DFT results

formula & method & remark & thermodynamic energy threshold E$_{thr}$ at 0 K [eV] \\
\hline
the gas-phase ion-pair formation e⁻ + CrO2Br → CrO2⁺ + Br⁻ + e⁻ & B2GP-PLYP-D3(BJ)//ωB97X-D3(BJ) & not checked against measurements; spin-contaminated & 8.96 \\